Q: What does rev-vdW-DF2 give for H in place of one W atom 5.1 Å below the Si-terminated tetragonal WSi2(112) surface (H sits at the side of the vacancy, whose formation is included) (remark: this method missed its lab check on pure metals)?
A: The substitution energy (H taken from gaseous ½ H2, W returned to solid W) is 3.28 eV.

Q: What does GGA-PBEsol give for the (20-23) surface of Co (P63/mmc) (unreconstructed, terrace ending in a close pair of planes, vicinal to (10-11), lowest-energy edge termination in PBEsol, whose least coordinated atom is Co with 7 neighbours) (remark: not checked against measurements)?
A: The surface energy is 2.97 J/m².
Experiment gives Co (Fm-3m) a mean surface energy of 2.282 J/m² (high temperature, near melting point).

Task: estimate the GGA-PBEsol result for the band of the bend of OH bonded to Si (mixed with the Si-O stretch of OH bonded to Si; motion of the slab's own bonds; the 2nd highest in wavenumber of 3 such; one mode per cell) at the reacting site before the step Hf-O-H* + TiCl4 → Hf-O-TiCl3* + HCl (earlier: HfCl4 binds at O-H and loses Cl as HCl, then H2O replaces the grafted group's Cl with OH, releasing HCl (three times)) on Q³ α-cristobalite SiO2(101) surface (4.9 SiOH nm⁻²) (1.6 nm² per periodic cell) (remark: not checked against measurements; rough, from few k-points).
Answer: infrared intensity (per cell, summed over both in-plane directions) 87 km/mol

Q: What does HSE06 hybrid DFT give for Ni on Al's site in InAlP2 (P-4m2) (remark: this method missed its lab check)?
A: The highest stable charge is 0.00 e and the lowest stable charge is -2 e.